compound  space group  system  lab value  theory  theoretical electronic band gap [eV]
rock-salt NaCl  Fm-3m, cubic  [111] axis strained uniaxially by +3%  unstrained NaCl (Fm-3m): band gap 9.0 eV (approximate value)  PBE+D3  5.0